DFT results

At the r²SCAN level, monoclinic Gd2O3 in C2/m shows a frequency of the lowest Γ-point optical mode of 68 cm-1. According to r²SCAN+U, triclinic MnAlNbO5 in P-1 has a frequency of the lowest Γ-point optical mode of -57 cm-1.